First-principles data

1. tetragonal HfGeO4 in P4/nbm, tetragonal: PBEsol (remark: doubtful) mean electron effective mass 0.64 m_e
2. monoclinic InAlS3 in Cm, monoclinic, -1% axial strain in the [010] direction: TASK mean electron effective mass 0.43 m_e
3. monoclinic Zr4SSe7 in C2, monoclinic: LDA mean electron effective mass 0.98 m_e
4. Sb2CO5 in Imm2, at 3 GPa: PBE+D3(BJ) mean electron effective mass 0.58 m_e
5. monoclinic In2Ge2O7, [100]–[010] shear strain: +3.6%: PBE mean electron effective mass 0.24 m_e
6. monoclinic Y2TaNO8 in Cm, monoclinic: PBE mean electron effective mass 1.72 m_e
7. cubic K3InCl6 in Fm-3m, cubic, P = 1.5 GPa: PBEsol mean electron effective mass 0.46 m_e
8. Na3NbO8 in I-42m: PBEsol mean electron effective mass 2.31 m_e
9. rhombohedral NaAuC2N2 in R-3, rhombohedral: r²SCAN+rVV10 mean electron effective mass 0.22 m_e
10. Li2SbNbO6 in R-3: PBEsol mean electron effective mass 0.73 m_e
11. inverse spinel MgGa2O4 in Imma, +2.25% uniaxial strain along [001], other dimensions held: PBE (remark: doubtful: the differences between the cells may be largely numerical noise or rounding) mean electron effective mass 0.25 m_e
12. tetragonal SnF4 in I4/mmm, tetragonal, (001) plane strained biaxially by +1.6%: r²SCAN+D3(BJ) mean electron effective mass 0.57 m_e
13. In3V3N8 in Pm, +3.6% biaxial strain in the (001) plane: PBE (remark: doubtful) mean electron effective mass 0.96 m_e
14. CsSnClI2 in Pmmm: LAK mean electron effective mass 0.82 m_e
15. rhombohedral La2GaAlO6 in R-3, rhombohedral: PBE+D3 mean electron effective mass 1.51 m_e
16. rhombohedral MgCdS2 in R3m, rhombohedral: PBEsol mean electron effective mass 0.19 m_e
17. trigonal Mg2ZnO3 in P3m1, trigonal: PBEsol mean electron effective mass 0.29 m_e
18. orthorhombic Al8As7Sb in Pmm2, orthorhombic: MS2 (remark: doubtful) mean electron effective mass 0.31 m_e
19. trigonal SnSi7C8 in P3m1, trigonal, [11-20]–[0001] shear strain: +2.25%: PBE mean electron effective mass 0.41 m_e
20. In2SeS in R3m: r²SCAN+rVV10 mean electron effective mass 0.13 m_e
21. B4 MgO, P = 3 GPa: PBEsol+D3 mean electron effective mass 0.35 m_e
22. orthorhombic MgZn2O3 in Cmc21, orthorhombic, [010]–[100] shear strain: +4.5%: RPBE mean electron effective mass 0.25 m_e
23. trigonal Hf2N2Se in P-3m1, trigonal, fixed Hf2N2S cell: PBEsol mean electron effective mass 0.42 m_e
24. Cu2AlGaO4 in P-31m: PBEsol mean electron effective mass 0.57 m_e
25. tetragonal Ca2ScNbO6 in I4/m, tetragonal: PBEsol (remark: doubtful) mean electron effective mass 0.98 m_e
26. trigonal TiSi3O8 in P3m1, trigonal, +4.5% biaxial (10-10) strain at constant perpendicular cell length: PBEsol (remark: doubtful) mean electron effective mass 5.10 m_e
27. α-SeBr: r2SCAN mean electron effective mass 0.73 m_e
28. smithsonite (ZnCO3) in R-3c, +0.5% biaxial strain in the (0001) plane: GLLB-SC mean electron effective mass 0.70 m_e
29. monoclinic K2S2O4ClF in Pm, monoclinic: PBEsol (remark: doubtful) mean electron effective mass 0.48 m_e
30. tetragonal NaBa2LaTi4O12 in P-42m, tetragonal, fixed NaPb2LaTi4O12 cell: PBE (remark: doubtful) mean electron effective mass 0.60 m_e
31. HfSn2SiO8 in Cmm2: LDA mean electron effective mass 0.32 m_e
32. cubic CsTlCl3 in Fm-3m, cubic, -3% axial strain in the [111] direction: PBEsol+D3 mean electron effective mass 0.20 m_e